MgV2Ir3 (#123), (101) surface plane, slab thickness = 8.2 Å by r2SCAN meta-GGA → density of states within about 0.2 eV of the Fermi energy 0.763 states/eV per atom
Ru2IrSi3 (#123), (101) surface plane, slab thickness = 5.6 Å by r2SCAN meta-GGA (remark: doubtful) → density of states within about 0.2 eV of the Fermi energy 0.404 states/eV per atom
Ti5Nb (Amm2), (010) surface, 8.2 Å film by HSE06 hybrid DFT → density of states within about 0.2 eV of the Fermi energy 0.815 states/eV per atom
Zr4Al (#87) by TM → density of states within about 0.2 eV of the Fermi energy 1.260 states/eV per atom
CuInGa3 (P21/m), (010) surface, 7.8 Å film by DFT-LDA → density of states within about 0.2 eV of the Fermi energy 0.390 states/eV per atom
MgLa2Al (#123), (110) surface plane, slab thickness = 8.0 Å by DFT (PBEsol) (remark: doubtful: the cells may differ in a second way, such as a distortion that only some of them made, so their differences needn't come from the stated change) → density of states within about 0.2 eV of the Fermi energy 1.183 states/eV per atom
ScGeTe (#129), (100) surface plane, slab thickness = 17.2 Å by HSEsol → density of states within about 0.2 eV of the Fermi energy 0.363 states/eV per atom
Mn4Fe2PtNi3 (#99), (110) surface plane, slab thickness = 4.0 Å by HISS → density of states within about 0.2 eV of the Fermi energy 0.206 states/eV per atom, near-EF spin polarization 18.88 %, highest spin moment of any atom 4.326 Bohr magnetons
Ni3Te2Se4 (C2/m), (010) surface, 7.3 Å film by r2SCAN meta-GGA → density of states within about 0.2 eV of the Fermi energy 0.506 states/eV per atom
Ni3In4 (C2/m), (001) surface, 9.8 Å film by DFT (PBEsol) → density of states within about 0.2 eV of the Fermi energy 0.618 states/eV per atom
Ca2Pd2Bi (#127), (100) surface plane, slab thickness = 7.8 Å by HSE06 hybrid DFT (remark: doubtful) → density of states within about 0.2 eV of the Fermi energy 0.261 states/eV per atom
beta-LiSn (I41/amd), (001) surface, 10.7 Å film by r2SCAN+SOC (remark: doubtful) → density of states within about 0.2 eV of the Fermi energy 0.423 states/eV per atom
K2AlF6 (#164), (11-20) surface plane, slab thickness = 11.2 Å by DFT (PBEsol) (remark: doubtful: a missing or small moment may come from starting with too little spin, or none) → density of states within about 0.2 eV of the Fermi energy 1.388 states/eV per atom
Pd3CuGa2 (#123), (110) surface plane, slab thickness = 8.8 Å by HSE06 hybrid DFT → density of states within about 0.2 eV of the Fermi energy 0.295 states/eV per atom
Nb2Fe (#139), (100) surface plane, slab thickness = 4.7 Å by DFT (PBEsol) → density of states within about 0.2 eV of the Fermi energy 1.064 states/eV per atom, near-EF spin polarization -5.62 %, highest spin moment of any atom 2.292 Bohr magnetons
NbPtS2Se2 (#6), freestanding sheet, number of layers: 2 by HSEsol → density of states within about 0.2 eV of the Fermi energy 0.401 states/eV per atom
Ir3ZnGa2 (#123), (110) surface plane, slab thickness = 4.3 Å by r2SCAN+SOC → density of states within about 0.2 eV of the Fermi energy 0.977 states/eV per atom
HfSTe (#6), freestanding sheet, number of layers: 2 by HSE06+D3(BJ) → density of states within about 0.2 eV of the Fermi energy 0.030 states/eV per atom
ZrCuAl (#189) by BEEF-vdW → density of states within about 0.2 eV of the Fermi energy 0.443 states/eV per atom
CoNi (#62), (001) surface plane, slab thickness = 9.9 Å by HSE03 (remark: doubtful) → density of states within about 0.2 eV of the Fermi energy 0.292 states/eV per atom, near-EF spin polarization -11.09 %
Ta2Pt4Ni3, (001) slab, thickness ≈ 8 Å, indices referred to the ordered cell, Ru substituted for the outermost Ni by r2SCAN meta-GGA → density of states within about 0.2 eV of the Fermi energy 1.108 states/eV per atom
VMo3 (#71), (010) surface plane, slab thickness = 10.9 Å by HSE06 hybrid DFT → density of states within about 0.2 eV of the Fermi energy 0.606 states/eV per atom
Ti2Pt (#139), (100) surface plane, slab thickness = 6.3 Å by r2SCAN+SOC → density of states within about 0.2 eV of the Fermi energy 0.924 states/eV per atom
UPtAl (P-62m), (10-10) surface, 11.9 Å film by DFT (PBEsol) → density of states within about 0.2 eV of the Fermi energy 2.054 states/eV per atom, near-EF spin polarization 66.24 %, highest spin moment of any atom 2.201 Bohr magnetons